{"formula": "an O vacancy with added 2 H near the interface of amorphous HfO2 on monolayer WSe2", "case": "2.0 Å into the amorphous HfO2 from interface 1", "xc": "r2SCAN+rVV10", "remark": "one site in one model; the defect moves or rebonds away from this site; includes a wider rearrangement of the stack; a lower structure may be missing; not checked against measurements", "binding energy (positive if bound) relative to 2 separate atoms of interstitial H 5.3 Å into the amorphous HfO2 (Fermi level at mid-gap of monolayer WSe2) [eV]": 1.23, "binding energy (positive if bound) relative to 2 separate atoms of interstitial H 5.3 Å into the amorphous HfO2 (Fermi level at the CBM of monolayer WSe2) [eV]": 3.16}